LAK on r²SCAN geometries gives an O atom (bonded to 2 Ga at 1.78 Å) in amorphous Ga2O3 (defect-free, quenched sample 2) (remark: such values missed their lab check; a learned potential made the glass) a ¹⁷O quadrupolar coupling constant C_Q of 4.54 MHz.

one-shot HSE06 on r²SCAN+rVV10 orbitals and geometries predicts that a free-standing (-111) film of 6 cation layers cut from monoclinic (P21/c) HfO2 (bare) (remark: this method missed its lab check; the k-mesh can miss a band edge) has a bulk-referenced ionization potential (average of the two surfaces) of 8.02 eV.

LAK on r²SCAN geometries predicts that an O atom (bonded to 2 In and 2 Ga; 3.79 Å from the defect) at interstitial H (charge -1; as a hydroxyl; nearest metals Ga at 2.5 Å, Ga at 2.5 Å, In at 2.5 Å, In at 2.6 Å and In at 2.7 Å) in amorphous indium gallium oxide with an atomic In:Ga ratio of 3:1 (remark: such values missed their lab check; a learned potential made the glass; metals trap two of the electrons, and in HSE06 such forms are almost never as stable as charge +1) has a ¹⁷O quadrupolar coupling constant C_Q of -2.87 MHz.

r²SCAN+rVV10//rev-vdW-DF2 predicts that Ta((CH3)3CN)(HN(CH3)2)(N(CH3)2)2N adsorbed on N-terminated ε-TaN(10-11) (remark: the same calculation in rev-vdW-DF2 missed its lab check) has an energy of formation from Ta(s), CH4(g), NH3(g) and H2(g) of 3.35 eV.

r²SCAN+rVV10 predicts that the reaction MoCl4* → MoCl3* + Cl* (further dissociation; following MoCl5 → MoCl4* + Cl*; the grafted Mo is bonded to seven Co of the surface) on Co(0001) clean surface (0.84 nm² supercell) has a TS bond length of the Mo–Cl bond that is cleaved of 3.30 Å and a lower bound on the magnitude of the imaginary frequency at the transition state of 27 cm⁻¹.

r²SCAN+rVV10 with HSE06 band edges gives Co_i in zinc blende InP [F-43m] (at the chemical-potential limit giving the lowest formation energy, Δμ(Co) = -0.38 eV (elemental reference)) (remark: a lower state may be missing; the defect may not keep this charge in a larger cell; not checked against measurements) an energy of formation for net charge +3 with the electron chemical potential at the VBM of 1.82 eV.

HSE06 + transition-state theory with a kT/h prefactor gives a normal Si-O bond near the amorphous SiO2/amorphous InGaZnO4 interface (model 2) (2.1 Å into the amorphous SiO2 from interface 1, total charge 0, reaction: Si-O + HF → Si-F + H-O) (remark: one path at one site in one model; may include a change elsewhere in the stack; not checked against measurements) a log10(kf/s⁻¹) with zero-point energy correction at 125 °C of -10.5, a log10(kf/s⁻¹) with zero-point energy correction at 400 °C of -0.7, a log10 of the reverse-reaction rate per second with zero-point vibrational energy correction, 125 °C of 3.7 and a log10 of the reverse-reaction rate per second with zero-point vibrational energy correction, 400 °C of 7.7.

PBEsol Born charges predicts that the cell's unreacted O-H bonds (3, held in place) around the step O-H* + O-SiCl3* → (O)2SiCl2* + HCl (earlier: SiCl4 binds at O-H and loses Cl as HCl) on a-SiO2 terminated by OH at an areal density of 4.1 nm⁻² (1.5 nm² surface cell) (remark: not checked against measurements; one small patch, and a learned potential made the glass; rough, from few k-points) has a combined infrared band strength of their stretches prior to the step, for polarisation normal to the surface of 146 km/mol.